First-principles data

1. Li3CuU2Se6 (P-1): r2SCAN calculated band gap 0.0 eV